formula, space group, case, functional, maximum host-atom displacement [angstrom]
AuAsO4, "C2/c, #15", "neutral Li at an interstitial site, 36-atom host supercell", GGA-PBE, 0.251
ordered Sn0.1Ge0.6Si0.3, "R3m, #160", "neutral O at an interstitial site, 30-atom host supercell", r²SCAN, 0.439
C15b ZrCu5, -, "neutral N at an interstitial site, 24-atom host supercell", GGA-PBEsol, 0.399
TaNb5AsP5, Cm, "neutral P interstitial, 36-atom cell", GGA-PBEsol, 1.857
InAu7O4, "C2/m, #12", "neutral H at an interstitial site, 36-atom host supercell", GGA-PBE, 0.675
Sn2GeSiO8, I-4, "neutral O vacancy (next to 1 Ge), 24-atom cell", GGA-PBE, 0.312
rock-salt calcium selenide, -, "neutral Se self-interstitial, 32-atom host supercell", GGA-PBEsol, 0.691
Li2TaPO6, "R3, #146", "neutral O monovacancy (next to 1 P), 40-atom host supercell", GGA-PBEsol, 0.448
C49 hafnium digermanide, -, "neutral B at an interstitial site, 30-atom host supercell", GGA-PBEsol, 0.313
ordered CdAs0.5P1.5, "C2, #5", "neutral P monovacancy (next to 2 P), 24-atom host supercell", r²SCAN, 0.653
nickel disilicide (NiSi2), "Fm-3m, #225", "neutral Si self-interstitial, 24-atom host supercell", LDA, 0.324
Ta2Nb3CN4, "Cm, #8", "neutral H at an interstitial site, 30-atom host supercell", GGA-PBEsol, 0.055
AlHf2VO8, "I-4, #82", "neutral O monovacancy (next to 1 Al), 24-atom host supercell", GGA-PBE, 0.715
ordered Cd0.5Hg0.5S0.5Se0.5, "R3m, #160", "neutral H at an interstitial site, 28-atom host supercell", LDA, 0.650
Ru2CoNi3Al6, "Cmmm, #65", "neutral C at an interstitial site, 36-atom host supercell", GGA-PBE, 0.337
Zr6CN5, "P-3m1, #164", "neutral C self-interstitial, 36-atom host supercell", r²SCAN, 0.632
Pt2Si3, P63/mmc, "neutral H interstitial, 30-atom cell", GGA-PBEsol, 0.388
GaAl2Sb2As, "P3m1, #156", "neutral Ga self-interstitial, 24-atom host supercell", GGA-PBE, 0.150
hexagonal barium titanate, "P6_3/mmc, #194", "neutral Ti self-interstitial, 30-atom host supercell", GGA-PBE, 0.602
NaCl-type hafnium carbide, -, "neutral N at an interstitial site, 32-atom host supercell", GGA-PBE, 0.152
SnCSi, "P3m1, #156", "neutral C monovacancy (next to 1 Si), 24-atom host supercell", GGA-PBEsol, 0.538
TlCuZrN2, P-4m2, "neutral Zr interstitial, 40-atom cell", GGA-PBEsol, 0.818
ferroelectric lithium tantalate, "R3c, #161", "neutral O self-interstitial, 40-atom host supercell", GGA-PBE, 0.783
GaB2N2As, Cm, "neutral N vacancy (4-fold site), 36-atom cell", LDA, 0.365
MgCuAs, "P4/nmm, #129", "neutral As self-interstitial, 24-atom host supercell", GGA-PBE, 0.638
2H-WSe2, P63/mmc, "neutral Se interstitial, under +0.5% of biaxial strain in the (0001) plane, 24-atom cell", rev-vdW-DF2, 0.334
cubic zinc telluride, -, "neutral H at an interstitial site, 32-atom host supercell", GGA-PBEsol, 0.997
ordered ScIn0.5Ga0.5O3, "R3, #146", "neutral Sc self-interstitial, 40-atom host supercell", GGA-PBEsol, 0.657
GaAlP2, R3m, "neutral Ga interstitial, 28-atom cell", GGA-PBE, 0.289
Mo6PtAl, "Pm-3, #200", "neutral C at an interstitial site, 32-atom host supercell", GGA-PBE, 0.388
ordered Ga0.4Al0.6Sb0.8As0.2, "Cm, #8", "neutral Al self-interstitial, 30-atom host supercell", GGA-PBE, 2.623
Mo3IrCuAl3, P3m1, "neutral Ir interstitial, 32-atom cell", GGA-PBEsol, 2.812